{"compound": "W4Pd5Pt3", "space_group": "C2", "method": "PBEsol", "E_f [eV/atom]": -0.23}
{"compound": "SrGa4Ge3", "space_group": "P4/mmm", "method": "SCAN+rVV10", "remark": "doubtful: it includes the strain energy of another functional's geometry", "E_f [eV/atom]": -0.12}
{"compound": "Li2InBS4", "space_group": "Aem2", "method": "PBEsol", "E_f [eV/atom]": -0.85}
{"compound": "Zr4HfVN6", "space_group": "C2/m", "method": "PBEsol", "E_f [eV/atom]": -1.46}
{"compound": "Fe2AlGe", "space_group": "Fmm2", "system": "spins ferromagnetic", "method": "PBEsol", "E_f [eV/atom]": -0.31}
{"compound": "BeZnSeTe", "space_group": "Ima2", "method": "r2SCAN", "E_f [eV/atom]": -0.65}
{"compound": "ScTiMn2", "space_group": "P4/mmm", "method": "PBEsol", "E_f [eV/atom]": -0.07}
{"compound": "CaPdIn6", "space_group": "P4/mmm", "method": "PBEsol", "E_f [eV/atom]": -0.29}
{"compound": "CaGaSn", "space_group": "P6_3/mmc", "method": "SevenNet-l3i5 (machine-learned potential)", "E_f [eV/atom]": -0.50}
{"compound": "HfNi7", "space_group": "P-6m2", "method": "PBEsol", "E_f [eV/atom]": -0.19}
{"compound": "SrAl2As2", "space_group": "R-3m", "method": "SevenNet-l3i5 (machine-learned potential)", "E_f [eV/atom]": -0.64}
{"compound": "HfPdRuGa", "space_group": "F-43m", "method": "SCAN", "remark": "doubtful: it includes the strain energy of another functional's geometry", "E_f [eV/atom]": -0.70}